First-principles data

Within LAK on r2SCAN geometries, a Zn atom (bonded to 3 O; to 4 O without the defect; 3.32 Å from the defect) at interstitial H (charge -1; as a hydroxyl; nearest metals Ga at 2.5 Å, Ga at 2.7 Å, In at 2.7 Å, Ga at 3.3 Å and Zn at 3.3 Å) in a-InGaZnO4 at a low density of 5.24 g/cm³ (remark: such values missed their lab check; a learned potential made the glass; metals trap two of the electrons, and in HSE06 such forms are almost never as stable as charge +1; includes a lasting rearrangement of the glass) is found to have a ⁶⁷Zn quadrupolar coupling constant C_Q of -19.6 MHz.